Q: What does OFR2 give for ZrRhPdAg (space group Pmmm)?
A: The E_f is -0.6 eV atom⁻¹.

Task: estimate the BEEF-vdW result for Ag2Cu5 (space group R-3m) (remark: doubtful: it includes the strain energy of another functional's geometry).
Answer: E_f 0.1 eV atom⁻¹

Task: estimate the r²SCAN result for Nb2Co3NiSi6 (space group R3m).
Answer: E_f -0.3 eV atom⁻¹

Q: What does MACE-MPA-0 (machine-learned potential) give for Pb4Bi2O (space group I4/mmm)?
A: The E_f is -0.3 eV atom⁻¹.

Task: estimate the HSE result for Ti4CoCu3 (space group I4mm).
Answer: E_f 0.0 eV atom⁻¹

Q: What does SevenNet-l3i5 (machine-learned potential) give for Hf2MoSnTe6S2 (space group P2/m) (remark: doubtful: it includes the strain energy of another functional's geometry)?
A: The E_f is -0.6 eV atom⁻¹.

Q: What does r²SCAN give for Ta5Nb5Mn2 (space group Pmm2) (Pmm2 site ordering, fraction of unlike pairs = 41%)?
A: The E_f is 0.1 eV atom⁻¹.

Task: estimate the PET-MAD-S 1.6 (machine-learned potential) result for Ta3In2Se6 (space group R32).
Answer: E_f -0.8 eV atom⁻¹

Task: estimate the DFT-LDA result for LaMnTiSn2 (space group I-4m2) (remark: doubtful).
Answer: E_f -0.3 eV atom⁻¹

Q: What does HSE give for HfScIr2 (space group P42/mmc) (remark: doubtful: it includes the strain energy of another functional's geometry)?
A: The E_f is -1.1 eV atom⁻¹.

Q: What does vdW-DF3-opt1 give for InGe2 (space group I4/mmm)?
A: The E_f is 0.2 eV atom⁻¹.

Task: estimate the HSE result for CoNiAgAl3 (space group I4/mmm) (remark: doubtful: it includes the strain energy of another functional's geometry).
Answer: E_f -0.4 eV atom⁻¹